First-principles data

Calculations on Tl4CdNb2O8 in P-4 with r2SCAN with independent particles and HSE06's gap, at 589 nm yield a birefringence at 589 nm, if that lies below the direct gap of 0.151.